Computed values

1. In3AlGa2P2As4 (C222): WC (remark: doubtful: it includes the strain energy of another functional's geometry) energy of mixing from In3Ga3P2As4 and In3Al3P2As4 in the P2 structure 4.464 meV/atom